{"compound": "MgAsP", "space_group": "#21", "method": "r2SCAN meta-GGA", "photon energy at which the absorption coefficient reaches 10 μm⁻¹ [eV]": 2.366, "spectral reflectance at 589 nm [%]": 33.09, "RI at 589 nm": 3.701, "imaginary part of the refractive index at 589 nm": 0.159, "RI at 193 nm": 1.589, "imaginary part of the refractive index at 193 nm": 2.549}
{"compound": "MgMn2PbO6", "space_group": "#146", "method": "PBEsol+DMFT", "maximum PM-phase persistent d-shell moment [μ_B]": 2.952, "maximum short-time (τ = 0) d-shell moment [μ_B]": 3.149}
{"compound": "Sn", "space_group": "#63", "system": "biaxially strained by +3% in the (001) plane", "method": "HSE06 hybrid DFT", "strain energy per atom [meV per atom]": 17.86, "mean in-plane stress (negative in compression) [GPa]": 2.394}
{"compound": "CaIn2Te4", "space_group": "#97", "system": "biaxially strained by -3% in the (001) plane", "method": "WC", "calculated minimum direct band gap [eV]": 0.823}
{"compound": "HfSn2Se6", "space_group": "#12", "method": "vdW-DF", "remark": "doubtful: it includes the strain energy of another functional's geometry", "formation energy per atom [eV/atom]": -0.60}
{"compound": "NpIr2Ge2", "space_group": "I4/mmm", "method": "DFT (PBEsol)", "formation energy per atom [eV/atom]": -0.34}
{"compound": "BaCuGa2", "space_group": "Cmcm", "method": "DFT (PBEsol)", "density of electronic states g(E) within roughly 0.2 eV on either side of the Fermi level [states/eV per atom]": 0.470, "G_Hill [GPa]": 27.21, "aggregate Young's modulus Y (VRH) [GPa]": 69.68, "ν_VRH": 0.281, "longitudinal sound velocity vl (polycrystalline) [km s⁻¹]": 3.731, "shear sound speed (polycrystalline) [km s⁻¹]": 2.061}
{"compound": "IrSi", "space_group": "Pmmn", "method": "LAK", "density of electronic states g(E) within roughly 0.2 eV on either side of the Fermi level [states/eV per atom]": 0.391, "average Fermi velocity [10⁵ m/s]": 5.780}